Calculations on GeIKO6 [P312] with r²SCAN yield a volume per atom of 14.7 Å³ per atom. With r²SCAN+rVV10, we obtain for LaSeTeTl [P3m1] a volume per atom of 34.9 Å³ per atom.